{"formula": "amorphous InGaZnO4", "case": "O atom (bonded to 4 Zn; 3.41 Å from the defect) at an O vacancy (charge 0; the missing O was bonded to 2 Ga and 1 Zn; nearest metals In at 2.1 Å, Zn at 2.1 Å, Ga at 2.2 Å, Ga at 2.9 Å and In at 3.2 Å)", "xc": "HSE06 on r²SCAN geometries", "remark": "such values missed their lab check; a learned potential made the glass", "quadrupole coupling C_Q of ¹⁷O [MHz]": 1.83}